According to PET-OMat-S (machine-learned potential), WMo3N4 [P-3m1] has a cell volume per atom of 10 Å3/atom.